Simulation summary

Within r²SCAN, polar orthorhombic (Pca21) HfO2 with Ga on 9.38% of the cation sites and V on 9.38% of the cation sites (stress-free, one quasi-random Hf26Ga3V3O64 cell, single domain, axis 1 the long one and 3 along the polarization as counted from fluorite) (remark: not checked against measurements) is found to have a piezoelectric coefficient e$_{31}$ of -6.97 C/m², a piezoelectric coefficient e$_{32}$ of -2.81 C/m², a piezoelectric coefficient e$_{15}$ of -2.05 C/m² and a piezoelectric coefficient e$_{24}$ of 0.31 C/m².
Within PBE0-D4//rev-vdW-DF2, solid Al2(tBu)4(C2H5N2)(NH2) (C2H5N2 has SMILES C=N[N-]C) (4 formula units per primitive cell of the P21/c molecular crystal) (remark: the same calculation in rev-vdW-DF2 missed its lab check on differences between like compounds) is found to have a static energy of sublimation ΔE$_{sub}$, phonons and molecular vibrations excluded of 102.0 kJ/mol, an estimated sublimation enthalpy ΔH$_{sub}$ at 298 K (static ΔE$_{sub}$ − 2RT) of 97.1 kJ/mol and a D4 London dispersion contribution to the sublimation energy (no vibrations) of 121.2 kJ/mol.
A Si atom (bonded to 2 H and 2 N) of intact adsorbed SiH2(NEt2)2 on clean Ir(111) surface (surface concentration Γ = 0.63 nm⁻²) was studied in PBEsol ΔSCF on r2SCAN+rVV10 geometries (remark: not checked against measurements; at best metastable, as a reacted form is lower; a charge-transfer final state, so the main line may lie higher), where its core-level Si 2p3/2 binding-energy shift (relative to Si bonded to 2 H and 2 N in gaseous SiH2(NEt2)2, after adding the adsorbate-free surface's work function) equals 0.26 eV.
Substitutional Co on the Zn site in ordered Mg$_{0.125}$Zn$_{0.875}$Se [F$\bar{4}$3m, no. 216] (alloy with ordered site occupancy, 4b crystallographic site with 4 adjacent selenium atoms, 2.47 Å away on average) was studied in r2SCAN with HSE06 band edges (remark: such peaks were too low in GaN; this method missed its lab check on levels), where its PL peak position for radiative hole capture by the -1 charge state equals 2.11 eV.